DFT results

At the Boltzmann equation in r2SCAN+rVV10 level, NaInSb2 in P21 (remark: relaxed again to a c axis 11% longer than its try's) shows an off-diagonal fraction κ_OD/κ_L at 300 K (BTE, r2SCAN) of 17.15 %, a ratio of maximum to minimum directional lattice thermal conductivity at 300 K from the Boltzmann transport equation with the r2SCAN functional of 2.42, a smallest principal value of the lattice thermal conductivity tensor at 300 K from the Boltzmann transport equation with r²SCAN of 0.28 W/m-K, a r2SCAN Boltzmann-equation mean phonon linewidth relative to frequency at 300 K of 7.59 % and an isotropic average of the lattice thermal conductivity tensor at 300 K (Boltzmann transport, r2SCAN meta-GGA) of 0.52 W/m-K.